Calculated properties

crystal	system	functional	ionisation energy [eV]
CaPb2Te3	(010) slab, about 10 Å thick, with Ba for the outermost Ca	PBEsol	4.14